Computed values

interstitial H near the interface of HfO2/SiO2 on Si(001), 0.2 Å into the Si from interface 1, the upper (001) face of Si against SiO2, bonded to 2 Si at charge +1, bonded to 1 Si at charge -1 by TASK (remark: one site in one model; the same calculation in HSE06 missed its lab check) => +1/0 trap level above the silicon valence band edge 0.59 eV, 0/-1 trap level above the silicon valence band edge 0.57 eV
structural model 4 of the Si(001)/SiO2 interface, Si dangling bond (backed by three Si, a centre of the Pb family) near the interface, 1.3 angstroms inside the silicon from interface 1 by TASK (remark: one site in one model; one charge is only metastable; the same calculation in HSE06 failed its lab check) => +1/0 trap level above the silicon valence band edge -0.40 eV
Al2O3/Si(001) interface with a nearby oxygen vacancy, bottom Si(001)/a-Al2O3 interface #2, 3.8 Å into the a-Al2O3, site bonded to 3 Al by TASK (remark: one site in one model; a metastable level in HSE06; includes a wider rearrangement of the stack; not converged with the cell's size; an unsure charge correction; a lower structure may be missing; the same calculation in HSE06 missed its lab check) => +2/+1 trap level above the silicon valence band edge 0.94 eV
O vacancy near the interface in Hf0.5Zr0.5O2/SiO2/Si(001), 0.1 Å into the amorphous SiO2 from interface 3, the second interface of SiO2 with Hf0.5Zr0.5O2, at a site bonded to 2 Hf + 1 Zr by hybrid DFT (HSE06) (remark: one site in one model; this method missed its lab check) => +1/0 trap level above the silicon valence band edge 0.36 eV, (+1/0) charge transition level below the CBM of Si 0.77 eV, ε(+1/0) − E_VBM, a-Hf0.5Zr0.5O2 3.65 eV, CTL (+1/0) depth below the a-Hf0.5Zr0.5O2 CBM 1.66 eV, ε(+1/0) − E_VBM, a-SiO2 4.22 eV, CTL (+1/0) depth below the a-SiO2 CBM 3.26 eV
silicon dangling bond with two Si neighbors and one O neighbor, near the interface of an Al2O3/SiO2 bilayer on Si(001), 0.6 Å deep in Si, interface 1, top SiO2/Si(001) interface by DFT (r2SCAN) (remark: one site in one model; one charge is only metastable; the same calculation in HSE06 failed its lab check) => +1/0 trap level above the silicon valence band edge -0.08 eV, 0/-1 trap level above the silicon valence band edge 0.87 eV
Si4O5N2/Si(001) interface with a nearby nitrogen vacancy, z = 4.1 Å into a-Si4O5N2 (z = 0 at interface 1), bonding neighbors: 3 Si by HISS (remark: one site in one model; a metastable level in HSE06; the defect moves or rebonds away from this site; the same calculation in HSE06 missed its lab check) => 0/-1 trap level above the silicon valence band edge 1.07 eV
interstitial H near the interface of Si3N4 on Si(001), 0.3 Å into the Si from interface 2, bonded to 1 N at charge +1, bonded to 1 N at charge -1 by TASK (remark: one site in one model; one charge is only metastable; the H stays a proton, with its electrons on the stack's own atoms; the same calculation in HSE06 missed its lab check) => 0/-1 trap level above the silicon valence band edge 1.02 eV
Si2N2O/Si(001) interface with a nearby oxygen vacancy, z = 2.8 Å into a-Si2N2O (z = 0 at interface 2), bonding neighbors: 2 Si by HISS (remark: one site in one model; a metastable level in HSE06; the same calculation in HSE06 missed its lab check) => +2/+1 trap level above the silicon valence band edge 0.73 eV, +1/0 trap level above the silicon valence band edge 0.23 eV
silicon dangling bond with two Si neighbors and one O neighbor, near the interface of a ZrO2/SiO2 bilayer on Si(001), interface 4 (lower Si(001) face in contact with SiO2), 0.5 Å into the Si by HISS (remark: one site in one model; one charge is only metastable; the same calculation in HSE06 failed its lab check) => 0/-1 trap level above the silicon valence band edge 1.45 eV
O vacancy with added N near the HfO2/Si(001) interface, 0.3 Å into the amorphous HfO2 from interface 1, the upper (001) face of Si against HfO2 by TASK (remark: one site in one model; includes a wider rearrangement of the stack; the same calculation in HSE06 missed its lab check) => +1/-1 trap level above the silicon valence band edge 0.33 eV